Cu2AlInSe4 (I-4) by LDA => mixing enthalpy with respect to I4̄2d CuInSe₂ and I4̄2d CuAlSe₂ 4.407 meV per atom